Formula & Space group & Case & Functional & Result \\
\hline
ordered Hf0.4Ti0.6N & I4/mmm & - & DFT (PBEsol) & D(E) averaged from about 0.2 eV below to about 0.2 eV above EF 0.380 states/eV per atom \\
CuHfF6 & P-1 & +4.5% shear strain between [100] and [010] & DFT (PBEsol) & D(E) averaged from about 0.2 eV below to about 0.2 eV above EF 0.818 states/eV per atom; energy relative to the unstrained structure 3.149 meV atom⁻¹ \\
Ni5Au2 & C2/m & -3% (001) biaxial strain & DFT (PBE) & calculated band-gap energy 0.00 eV \\
ordered Ge0.25Si0.75O2 & P-4 & +1.5% (001) biaxial strain & DFT (PBE) & calculated band-gap energy 5.27 eV \\